Simulation summary

* non-crystalline In-Ga oxide of metal composition In:Ga = 1:2, O atom (bonded to 2 In and 1 Ga; to 2 In and 2 Ga without the defect; 3.68 Å from the defect) at interstitial H (charge -1; as a hydroxyl; nearest metals Ga at 2.5 Å, Ga at 2.6 Å, In at 2.8 Å, In at 3.0 Å and In at 3.1 Å): r2SCAN (remark: such values missed their lab check; a learned potential made the glass; metals trap two of the electrons, and in HSE06 such forms are almost never as stable as charge +1; includes a lasting rearrangement of the glass) electric quadrupole coupling constant C_Q of the O-17 nucleus 4.94 MHz, asymmetry parameter η of the electric field gradient tensor 0.32
* reaction Mo(CH2CHCH2)Cp(CO)2* → Mo(CH2CHCH2)Cp(CO)* + CO* on Mo(110) precovered with 4.6 NH per nm², 1.75 nm² cell: r2SCAN+rVV10//rev-vdW-DF2 (remark: the same calculation in rev-vdW-DF2 missed its lab check on clean surfaces' barriers; the barrier may be too high, as the path starts above the reactants' lowest state) transition-state energy relative to the adsorbed reactant 0.72 eV, energy of the activated complex relative to the reactant in the gas phase -4.53 eV, change in transition-state energy from the clean surface, with both energies relative to the gas 0.80 eV
* bare monoclinic ZrO2(-111), surface O atom (bonded to 2 Zr, and to Sn of the adsorbate; 0.1 Å above the adsorbate-free surface's top heavy atom) beside intact adsorbed Sn(NMe2)4, coverage 0.75 per nm²: r2SCAN ΔSCF on r2SCAN+rVV10 geometries (remark: its lab check passed, but had no case like this) O 1s core ionization energy (relative to the vacuum level of the surface with no adsorbate, calibrated using one experimental peak) 534.49 eV, O 1s relative binding energy (substrate line set to zero) -0.66 eV, initial-state term of ΔEB(O 1s) relative to the substrate line -0.61 eV, final-state contribution to the O 1s core-level shift relative to the substrate peak -0.05 eV
* adsorbate-free Ru(0001), surface Ru atom (bonded to 9 Ru, and to N of the adsorbate; 0.1 Å above the adsorbate-free surface's top heavy atom; one of 3 alike) beside intact adsorbed Ta(NtBu)(NEt2)3, coverage 0.63 per nm²: r2SCAN on r2SCAN+rVV10 geometries Ru Bader charge (ground state) 0.14 e, Q_Bader of Ru (final state, incl. core-hole charge) -0.15 e, initial-state ΔBE(Ru 3d5/2) range across like atoms (max − min) 0.07 eV
* unsupported 4-cation-layer (101) slab cleaved from ferroelectric o-HfO2 (Pca21), polar axis c, with 3 H2O taken up on each face and 1 × (H⁺ taken off on the positive face and H⁺ added on the negative face) per 36 Å² cell: one-shot HSE06 on r2SCAN+rVV10 orbitals and geometries (remark: not checked against measurements; the bare film is only metastable) ΔE_ads per cell for H2O on the clean film (negative for exothermic adsorption) -8.292 eV
* AlI3 on the Al-terminated (110) surface of Al3Ti precovered with 15.0 F/nm², 1.4 nm² cell: r2SCAN+rVV10//rev-vdW-DF2 (remark: the same calculation in rev-vdW-DF2 missed its lab check on clean surfaces; the surface itself rearranges; it may split as it lands; an adsorbed state may be short-lived; the layer has a lower arrangement that the search missed; may include a further rebuilding of the surface; it binds differently on the clean surface) adsorption energy relative to that on the clean surface (positive = destabilized) 1.07 eV
* RuSi [Pm-3m, #221], palladium diffusion by exchange with a vacancy, on Ru's site, paired with a vacancy of Ru: RPBE on r2SCAN geometries (remark: not checked against measurements; may not be converged with the cell's size) Eb(solute–vacancy), with Eb > 0 for attraction 0.33 eV
* VSi2 [P6_222, #180], phosphorus interstitial defect (P_i), under 1 bar of P2, if no compound forms: r2SCAN+rVV10 on rescaled r2SCAN geometries (remark: not checked against measurements) base-10 logarithm of the solid solubility of phosphorus at 100 °C in atoms per matrix atom -45.4, base-10 logarithm of the solid solubility of phosphorus at 400 °C in atoms per matrix atom -27.6, base-10 logarithm of the solid solubility of phosphorus at 800 °C in atoms per matrix atom -19.3
* polar orthorhombic (Pca21) Hf0.75Zr0.25O2 with Ge on 3.12% of the cation sites, stress-free, one quasi-random Hf23Zr8GeO64 cell, single domain, axis 1 the long one and 3 along the polarization as counted from fluorite: r2SCAN+rVV10 (remark: not checked against measurements) elastic constant C44 92 GPa, elastic constant C55 87 GPa, elastic constant C66 129 GPa
* bare Ni(111) substrate, ordered monolayer of the phosphonic acid C6H7O3P (R-PO(OH)2 → RPO3* + H2, R = phenyl), 3.21 molecules per nm², 1 per cell: rev-vdW-DF2 (remark: not checked against measurements) energy of reaction per attached molecule starting from the unfunctionalised substrate and the gas (negative if downhill) -1.05 eV, ΔE_rxn per unit area (vs uncoated surface + gas, negative if exothermic) -3.4 eV/nm², substrate work function before coating 5.36 eV
* non-crystalline Si4O5N2, reaction Si-N + H2 → Si-H + H-N of one molecule with one Si-N bond, at one 1.74 Å bond picked as typical, with the attacked Si bonded to 2 O and 2 N, and the leaving N to 3 Si at angles of 115° and 126° to the bond: transition-state theory on r2SCAN+rVV10 (remark: not checked against measurements; a learned potential made the glass; the highest of 3 saddles; rough, as the saddle's unstable mode wasn't resolved; no tunnelling or back reaction) log10 of the pre-exponential factor in s⁻¹ at 25 °C, including the zero-point contribution 10.2, intrinsic rate constant at 400 °C with the molecule in place at the bond (log10 of the value in s⁻¹) -9.5, log10 of the reaction rate per bond in s⁻¹ at 400 °C, in equilibrium with the gas at 1 bar -15.4, log10 of the pre-exponential factor in s⁻¹ at 400 °C, including the zero-point contribution 10.9, intrinsic rate constant at 900 °C with the molecule in place at the bond (log10 of the value in s⁻¹) -0.7, log10 of the reaction rate per bond in s⁻¹ at 900 °C, in equilibrium with the gas at 1 bar -6.2
* α-cristobalite SiO2(101) with 4.9 single silanols per nm², surface O atom (bonded to H and Si, and to Ga of the adsorbate; donating an H bond to O; 0.3 Å below the adsorbate-free surface's top heavy atom) beside intact adsorbed GaMe2Cl, coverage 0.61 per nm²: HSE06 ΔSCF on r2SCAN+rVV10 geometries (remark: its lab check passed, but had no case like this) O 1s core ionization energy (relative to the vacuum level of the surface with no adsorbate, calibrated using one experimental peak) 539.13 eV, O 1s relative binding energy (substrate line set to zero) 1.18 eV